Simulation summary

At the DFT-PBEsol level, NbO₂ (No. 141) shows a DOS within ~0.2 eV of E_F of 0.245 states/eV per atom.
According to DFT-PBEsol, YBaCuFeO₅ (No. 99) has a DOS within ~0.2 eV of E_F of 0.249 states/eV per atom, a near-E_F spin polarization of -10.69 % and a largest on-site spin moment of 3.464 μB.
As measured, unstrained SrRuO3 (perovskite, Pnma) has an ordered moment of 1.4 μB (for Ru, neutron diffraction). According to DFT-PBEsol, SrRuO₃ (No. 140) ((001) biaxial strain, ε = -0.8%) has a DOS within ~0.2 eV of E_F of 0.527 states/eV per atom, a near-E_F spin polarization of -18.60 %, a largest on-site spin moment of 0.859 μB, an E(ε) − E(0) of 1.641 meV atom⁻¹ and a ⟨σ_∥⟩ (tension positive) of -2.523 GPa.
At the TPSS level, KLaRu₂O₆ (No. 44) shows a DOS within ~0.2 eV of E_F of 0.312 states/eV per atom, a near-E_F spin polarization of -67.66 % and a largest on-site spin moment of 1.358 μB.